Calculated properties

According to GGA-PBEsol, the (11-20) surface plane of Al1 As1 B1 Sb1 in R3m, rhombohedral (3.8 Å slab) has a nearest-neighbor distance averaged over all atoms of 2.156 angstrom, a separation of the film's two opposite outermost atomic planes of 2.597 angstrom and a min. internuclear distance of 2.021 angstrom.

At the GGA-PBE level, a (010) film of InGaAlAs3 (about 10 Å thick ({100} on the underlying tetragonal axes), with P for the outermost As) shows a nearest-neighbor distance averaged over all atoms of 2.464 angstrom, a thickness excluding van der Waals radii of 8.692 angstrom and a substituent–host nearest-neighbor distance in the film of 2.375 angstrom.